Computed values

| compound | symmetry | case | method | remark | surface energy [J/m2] |
|---|---|---|---|---|---|
| orthorhombic silver gallium sulfide(010) surface | - | 11.9 Å film | GGA-PBEsol | - | 0.39 |
| MoInO4(010) surface | Cmmm | 13.6 Å film | GGA-PBEsol | doubtful: the cell isn't fully relaxed | 0.56 |
| TiNb5Mo6(001) surface | Immm | 20.3 Å film | r²SCAN | - | 2.65 |
| MnIr3Al2(10-10) surface | P-3m1 | 7.3 Å film | r²SCAN | doubtful | 2.66 |